We ran PET-OMat-S (machine-learned potential) on the (110) surface of Mg4RhNi (P4/mmm) (8.8 Å film) and found that its surface energy is 1.16 J/m2.
We ran DFT-PBEsol on the (110) surface of Mo5Pt4 (I4/mmm) (17.7 Å film) and found that its surface energy is 2.51 J/m2.
We ran PET-OMAD-S (machine-learned potential) on the (001) surface plane of yttrium zirconium nitride (YZr<sub>4</sub>N<sub>4</sub>) (I4/m, tetragonal) (9.1 Å film) and found that its surface energy is 1.48 J/m2.
We ran DFT-PBEsol on the (100) surface of LaPtBN (P4/nmm) (7.6 Å film) and found that its surface energy is 1.76 J/m2.
When the (010) surface of CaPb4S5 (Immm) (8.8 Å film) is calculated with DFT-HSE06 (remark: doubtful: it includes the strain energy of another functional's geometry), the surface energy is 0.28 J/m2.
We ran DFT-r2SCAN on the (110) surface plane of intermetallic V<sub>8</sub>Al (I4/mmm, tetragonal) (18.9 Å film) and found that its surface energy is 2.94 J/m2.
We ran PET-OMat-S (machine-learned potential) on the (100) surface of SrZn2InGa (I4mm) (6.6 Å film) and found that its surface energy is 0.68 J/m2.
We ran SevenNet-0+D3(BJ) (machine-learned potential) on the (010) surface plane of Cu<sub>2</sub>ZnSiO<sub>4</sub> (C2/m, monoclinic) (5.6 Å film) and found that its surface energy is 0.77 J/m2.